Calculated properties

Compound, Theory, Remark, n-type SBH [eV], p-type SBH [eV]
Pm-3m ErMg(100) on P-43n Ag3PO4(100), r²SCAN+rVV10 with HSE06 band edges, this method failed a lab check: a barrier's change between two metals on one substrate; 4f levels left out, 0.22, 1.54